DFT results

- amorphous InGaZnO_x (In/Ga/Zn molar ratio 1/3/6), O atom (bonded to 1 Ga and 2 Zn; 2.51 Å from the defect) at an O vacancy holding two H (charge 0; as two H on metals; the missing O was bonded to 2 Ga and 1 Zn; nearest metals Ga at 1.8 Å, Ga at 1.9 Å, Zn at 2.5 Å, Ga at 2.6 Å and Zn at 3.2 Å): DFT (r2SCAN) (remark: not checked against measurements; a learned potential made the glass; with the core hole its sign may differ) initial-state O 1s core-level binding energy shift relative to the O average in the defect-free film -0.27 eV, O 1s BE shift (initial state only, same atom, defective minus pristine) 0.22 eV
- an O vacancy near the interface of orthorhombic HfO2(100) on amorphous SiO2, 1.8 Å into the orthorhombic HfO2 from interface 2, total charge +1, reaction: H in the O vacancy → the vacancy + H on a nearby anion: r²SCAN + harmonic transition-state theory (remark: one path at one site in one model; only H's modes are counted; no tunnelling; not checked against measurements) H/D KIE for the forward step at 125 °C 1.6, H/D KIE for the forward step at 400 °C 1.5, k_H/k_D for the reverse reaction at 125 °C 4.6, k_H/k_D for the reverse reaction at 400 °C 2.6
- a-InGaO (In:Ga = 3:1), O atom (bonded to 3 In and 1 Ga; 3.21 Å from the defect) at interstitial H (charge -1; as H on metal; nearest metals In at 1.8 Å, In at 1.9 Å, In at 3.0 Å, In at 3.1 Å and In at 3.1 Å): DFT (r2SCAN) (remark: not checked against measurements; a learned potential made the glass; usually not the lowest form at this charge; without the cell's charged background, about 0.2 eV higher per unit of positive charge; with the core hole its sign may differ) initial-state O 1s core-level binding energy shift relative to the O average in the defect-free film 0.53 eV, O 1s BE shift (initial state only, same atom, defective minus pristine) -0.02 eV
- gas-phase protolysis Ti(CH3)2Cp2 + CH3OH → Ti(CH3O)(CH3)Cp2 + CH4: ωB97X-D3(BJ) entropy change of the reaction at 298 K and 1 bar -21.7 J/(mol K), zero-point energy correction to the reaction enthalpy -0.4 kJ mol⁻¹
- ordered Mg0.125Zn0.875Se in F-43m, No. 216, Si substituting for Zn, an ordered alloy, on the 24g site with 4 Se neighbours at a mean 2.46 Å: DD-RSH-CAM (0/2+) defect level above the top of the valence band 2.17 eV, (0/2+) defect level below the bottom of the conduction band 1.03 eV
- 4H-SiC, P substituting for C neighboring Mg substituting for Si, 4H polytype, charge -1, C3v symmetry, local vibrational mode: the 5th highest of 5, mostly of atoms other than the defect's Mg, in a phonon gap: DFT (r2SCAN) (remark: its lab check passed, but had no case like this) mode frequency (harmonic) 688 cm⁻¹
- bare Ir(111), ordered monolayer of the carboxylic acid C5H10O2 (R-COOH → RCOO* + ½ H2, R = butyl), 4.49 molecules per nm², 2 per cell: optB88-vdW on rev-vdW-DF2 geometries (remark: this kind of calculation missed its lab check; such changes were mostly too negative; noisy by about 0.05 eV) ΔWF upon coating -2.06 eV
- the aqueous cleavage of the Si-C bond of SiF3-C6H5 (a cluster model of a low-k film, as made or after a plasma) by water, 3 further explicit waters, in pure water, associative path: ωB97M-V/SMD//B3LYP-D4 (remark: this method missed its lab check) Gibbs energy change ΔG for forming the prereaction complex from the separated reactants at 25 °C 20.2 kJ mol⁻¹, free energy of the Si–O bond-forming transition state TS1 relative to the isolated reactants at 25 °C 27.5 kJ mol⁻¹, ΔG(INT) vs. separated reactants (adduct, 25 °C) 17.5 kJ mol⁻¹, second transition-state free energy at 25 °C for silicon–carbon bond cleavage with 3 hydrogen transfers, referenced to infinitely separated reactants 121.4 kJ mol⁻¹, Gibbs free energy change from the separated reactants to the product complex at 25 °C -74.1 kJ mol⁻¹
- a 3-atom Zn cluster on bare Si(100), with buckled dimers (p(2×2)), unreacted with the surface: r²SCAN+rVV10 (remark: this method missed its lab check; may include a change of the surface itself) energy change on going from the flat-lying to the heaped or upright form 0.52 eV
- monoclinic HfO2 in P21/c, No. 14, interstitial H atom neighboring W substituting for Hf, charge +1, spin 1, about C1 symmetry, nucleus: W with 7 O at 2.01 to 2.19 Å, part of the defect and with the most spin: PBEsol on HSE06 geometries (remark: transition-metal guests' couplings missed their lab check; the orbital term is left out, and may be large; the isotropic part lacks core polarization) axial hyperfine parameter b for ¹⁸³W (with A∥ = a + 2b) 10.7 MHz
- wurtzite AlN in P63mc, Hf on Al's site next to Zn on Al's site, charge -1, spin 1/2, about Cs symmetry, nucleus: Al with 4 N at 1.87 to 1.90 Å, 5.28 Å from the atom with the most spin: r²SCAN on HSE06 geometries (remark: rough, as it's sensitive to the k-mesh; the isotropic part lacks core polarization) ²⁷Al isotropic hyperfine coupling constant 22.2 MHz, ²⁷Al anisotropic hyperfine constant b (A∥ = a + 2b) 0.99 MHz
- hexagonal La2O3 in P-3m1, C on La's site, net spin 1 μB at charge -4 and 0 μB at charge -5: DFT (r2SCAN) (remark: the same atoms are lower as another defect; an unsure charge correction; the host also self-traps holes; such values missed their lab check) full width at half maximum of the emission band at 0 K for hole capture at charge -5 0.41 eV
- surface dissociation step SiICH3* + * → SiCH3* + I* on Si/Ti-terminated Ti5Si3(0001): harmonic transition-state theory on rev-vdW-DF2 (remark: this method missed its lab check on barriers; the program warned about an electronic state; the saddle is mainly another motion than the bond's breaking) log10(k_f/s⁻¹) at 200 °C 5.1, log10(k_f/s⁻¹) at 300 °C 6.5, log10(k_f/s⁻¹) at 400 °C 7.4, log10 of the reverse reaction rate per site in s⁻¹ at unit coverages and 300 °C -3.2
- InGaZnO4 with an amorphous structure, Ga atom (with a share of the trapped electrons; neighbours O at 1.92, 1.93 and 2.00 Å; H at 1.96 Å; nearest metal Ga at 2.49 Å; 1.47 Å from the defect) at an O vacancy holding one H (charge -1; as H on metal; the missing O was bonded to 2 Ga and 1 Zn; nearest metals Ga at 1.5 Å, Ga at 1.5 Å, Zn at 2.0 Å, Zn at 3.8 Å and In at 3.8 Å): r²SCAN ΔSCF (remark: not checked against measurements; a learned potential made the glass; metals trap two of the electrons, and in HSE06 such forms are almost never as stable as charge +1; without the cell's charged background, about 0.2 eV higher per unit of positive charge) Ga 2p chemical shift in binding energy, referenced to the average of all Ga sites in the defect-free film -0.34 eV
- F-terminated Si0.5Ge0.5(100)-(2×1) with one F per dimer atom, etch step F2(g) → F (on a further Si) + F (on the site's own Si), with the surface's Ge-Si and Si-Ge parted (the first reaction of F2 near the Si-Si back bond of (*Ge)(*Si)SiF2; once the site has reacted with 1 F2), at a site with one Si that starts bonded to F at 1.59, F at 1.59, Si at 2.34 and Ge at 2.38 Å, 1.22 nm² cell: r²SCAN+rVV10 (remark: its k-points omit Γ, so the gap may be too wide; one random arrangement of the alloy) highest occupied orbital energy of the initial slab on the absolute vacuum scale -7.05 eV, energy of the lowest unoccupied state of the initial slab, referenced to vacuum -5.58 eV
- amorphous In-Zn oxide (In:Zn = 2:1), In atom (with a share of the trapped electrons; neighbours O at 2.19, 2.20, 2.21 and 2.21 Å; nearest metal Zn at 2.62 Å; 3.95 Å from the defect) at interstitial H (charge -1; as a hydroxyl; nearest metals Zn at 2.5 Å, In at 2.6 Å, In at 2.6 Å, Zn at 2.7 Å and In at 2.9 Å): DFT (r2SCAN) (remark: such values missed their lab check, which had only other elements; a learned potential made the glass; it may ionize in a larger cell; metals trap two of the electrons, and in HSE06 such forms are almost never as stable as charge +1; includes a lasting rearrangement of the glass) ¹¹⁵In nuclear quadrupole coupling constant (C_Q) -99 MHz, EFG tensor asymmetry 0.31